Simulation summary

Crystal  Space group  Case  Method  Remark  Result
tetragonal MoTaW  I4mm  Nb replacing W (Nb_W), doped with 11.1% niobium  PBEsol  -  electronic DOS in a window of about ±0.4 eV centered on the Fermi energy 0.484 states/eV per atom
monoclinic ordered In0.6Al0.4As0.8Sb0.2  Cm  (010) facet, d_slab = 4.3 Å  PBEsol  -  E_vac − E_CBM 3.71 eV
tetragonal NbP  I4_1md  Sn replacing P (Sn_P), 1 out of 18  PBE  doubtful: it includes the strain energy of another functional's geometry  substitutional energy 3.61 eV
Nb2Si3C5  Cm  neutral Si vacancy (site 2 of 2), 30-atom cell, from the pure elements  AM05  doubtful: it includes the strain energy of another functional's geometry  formation energy E_f 2.25 eV
hcp Ir  P63/mmc  (10-10) surface, 7.1 Å film  PET-OMat-S (machine-learned potential)  -  E_surf 2.19 J/m2
L12 PrPt3  Pm-3m  -  PBEsol  -  electronic DOS in a window of about ±0.2 eV centered on the Fermi energy 2.166 states/eV per atom; mean Fermi speed 1.081 10⁵ m/s; spin polarization P close to the Fermi level 85.72 %; largest atomic spin magnetic moment 1.537 μB
HfTi2NbN4  Pmm2  neutral Ti vacancy (site 2 of 2), 32-atom cell, from the pure elements  PET-OMat-S (machine-learned potential)  -  formation energy E_f 2.51 eV
monoclinic CoCu  P2/m  (001) facet, d_slab = 6.1 Å  MACE-MPA-0 (machine-learned potential)  -  E_surf 1.62 J/m2
orthorhombic MnMo  Cmmm  (010) facet, d_slab = 12.7 Å  WC  doubtful: it includes the strain energy of another functional's geometry  E_surf 3.00 J/m2
wurtzite CdTe  P6_3mc  (11-20) facet, d_slab = 6.9 Å  optB88-vdW  -  E_surf 0.31 J/m2
tetragonal ordered Hf0.25Zr0.75O2  I-42m  neutral interstitial H atom (H_i), pure-element reservoirs, 24-atom supercell  r²SCAN  doubtful: it includes the strain energy of another functional's geometry  formation energy E_f 3.17 eV
PbFCl-type BiBrO  -  neutral Bi monovacancy (V_Bi), pure-element reservoirs, 24-atom supercell  r2SCAN+D4  doubtful: it includes the strain energy of another functional's geometry  formation energy E_f 7.40 eV
tetragonal MoTe8Zr  P422  (100) facet, d_slab = 6.5 Å  PET-OMAD-S (machine-learned potential)  -  E_surf 0.20 J/m2
tetragonal ordered Sc0.5Al0.5N  P4/mmm  -  WC  -  alloy formation enthalpy from the Fm-3m parent compounds ScN and AlN 179.5 meV atom⁻¹
Ta2TiC3  Immm  (001) surface, 14.0 Å film  PET-MAD-S 1.6 (machine-learned potential)  -  E_surf 3.88 J/m2
rhombohedral ordered Ge0.75Si0.25  R-3m  Al replacing Si (Al_Si), 1 out of 8  PW91  doubtful: it includes the strain energy of another functional's geometry  substitutional energy 0.28 eV